Calculations on the gas-phase reaction W(O)HCl3 → WOCl2 + HCl with transition-state theory on PBE0-D3(BJ) (remark: not checked against measurements; the products need a change of spin) yield a base-10 logarithm of the high-pressure limiting rate constant (in s⁻¹) at 200 °C of -6.2, a base-10 logarithm of the high-pressure limiting rate constant (in s⁻¹) at 300 °C of -2.6 and a base-10 logarithm of the high-pressure limiting rate constant (in s⁻¹) at 400 °C of -0.1. With transition-state theory on r²SCAN-D4//PBE0-D3(BJ), we obtain for the gas-phase reaction BH2(OiPr) → BH + iPrOH (remark: not checked against measurements; the saddle lies below the separated products; the program warned about an electronic state) a base-10 logarithm of the high-pressure limiting rate constant (in s⁻¹) at 200 °C of -39.5, a base-10 logarithm of the high-pressure limiting rate constant (in s⁻¹) at 300 °C of -29.5 and a base-10 logarithm of the high-pressure limiting rate constant (in s⁻¹) at 400 °C of -22.4. With transition-state theory on CCSD(T)//PBE0-D3(BJ), we obtain for the gas-phase reaction SeH(NHtBu) → SeH(NH2) + Me2C=CH2 (remark: not checked against measurements) a base-10 logarithm of the high-pressure limiting rate constant (in s⁻¹) at 200 °C of -15.4, a base-10 logarithm of the high-pressure limiting rate constant (in s⁻¹) at 300 °C of -10.3 and a base-10 logarithm of the high-pressure limiting rate constant (in s⁻¹) at 400 °C of -6.7. With transition-state theory on r²SCAN-D4//PBE0-D3(BJ), we obtain for the gas-phase reaction ZnMe(NiPr2) → ZnMe(NHiPr) + propene (remark: not checked against measurements) a base-10 logarithm of the high-pressure limiting rate constant (in s⁻¹) at 200 °C of -14.5, a base-10 logarithm of the high-pressure limiting rate constant (in s⁻¹) at 300 °C of -9.6 and a base-10 logarithm of the high-pressure limiting rate constant (in s⁻¹) at 400 °C of -6.2. Calculations on the gas-phase reaction GeCl3(OiPr) → GeCl3(OH) + propene with transition-state theory on PBE0-D3(BJ) (remark: not checked against measurements) yield a base-10 logarithm of the high-pressure limiting rate constant (in s⁻¹) at 200 °C of -10.5, a base-10 logarithm of the high-pressure limiting rate constant (in s⁻¹) at 300 °C of -6.3 and a base-10 logarithm of the high-pressure limiting rate constant (in s⁻¹) at 400 °C of -3.3. With transition-state theory on CCSD(T)//PBE0-D3(BJ), we obtain for the gas-phase reaction BMe2(NiPr2) → BHMe2 + iPrN=CMe2 (remark: not checked against measurements) a base-10 logarithm of the high-pressure limiting rate constant (in s⁻¹) at 200 °C of -9.8, a base-10 logarithm of the high-pressure limiting rate constant (in s⁻¹) at 300 °C of -5.7 and a base-10 logarithm of the high-pressure limiting rate constant (in s⁻¹) at 400 °C of -2.8. Calculations on the gas-phase reaction Ba(OtBu)2 → Ba(OH)(OtBu) + Me2C=CH2 with transition-state theory on CCSD(T)//PBE0-D3(BJ) (remark: not checked against measurements) yield a base-10 logarithm of the high-pressure limiting rate constant (in s⁻¹) at 200 °C of -15.7, a base-10 logarithm of the high-pressure limiting rate constant (in s⁻¹) at 300 °C of -10.7 and a base-10 logarithm of the high-pressure limiting rate constant (in s⁻¹) at 400 °C of -7.1. With transition-state theory on ωB97M(2)//PBE0-D3(BJ), we obtain for the gas-phase reaction PH2(NEt2) → PH + HNEt2 (remark: not checked against measurements; the products need a change of spin) a base-10 logarithm of the high-pressure limiting rate constant (in s⁻¹) at 200 °C of -10.6, a base-10 logarithm of the high-pressure limiting rate constant (in s⁻¹) at 300 °C of -6.4 and a base-10 logarithm of the high-pressure limiting rate constant (in s⁻¹) at 400 °C of -3.4.